Simulation summary

DFT-HSE06 predicts that orthorhombic Pb2Nb2O7 [Cmc21, no. 36] has a theoretical VBM–CBM gap of 3.82 eV.
PET-MAD-S 1.6 (machine-learned potential) predicts that rhombohedral Ga3Al2P2Sb3 [R3m, no. 160] has a formation energy per atom of -0.36 eV/atom.